[HSE06 on r²SCAN+rVV10 geometries] (Sc, Ta)-codoped t-ZrO2 (P42/nmc) with dopants on 6.25% and 6.25% of cation sites, respectively, no applied stress, one SQS realization with cell contents Zr28Sc2Ta2O64 (remark: the same calculation in r2SCAN+rVV10 missed its lab check): energy above the polar orthorhombic phase (Pca2_1) = 36.4 meV per formula unit
[r²SCAN+rVV10] Al,Sc-codoped t-ZrO2 (P42/nmc) with 6.25% Al and 6.25% Sc on the cation sublattice and 3.12% of O sites vacant for charge compensation, no applied stress, one SQS realization with cell contents Zr28Al2Sc2O62 (remark: this method missed its lab check; a more distorted form of the stress-free polar phase is lower; the tetragonal cell is distorted, and is tetragonal only on average): energy above the polar orthorhombic phase (Pca2_1) = -44.9 meV per formula unit
[r²SCAN+rVV10] monoclinic (P21/c) HfO2 with Mg on 3.12% of the cation sites and compensating vacancies on 1.56% of the O sites, stress-free, one quasi-random Hf31MgO63 cell (remark: not checked against measurements): energy above the polar orthorhombic phase (Pca2_1) = -45.4 meV per formula unit
[DFT-LDA] P42/nmc Hf0.5Zr0.5O2 containing 6.25 cation% Al, compensating O vacancies on 1.56% and further uncompensated O vacancies on 3.12% of the O sites, no applied stress, one SQS realization with cell contents Hf15Zr15Al2O61 (remark: the same calculation in r2SCAN+rVV10 missed its lab check): energy above the polar orthorhombic phase (Pca2_1) = 12.4 meV per formula unit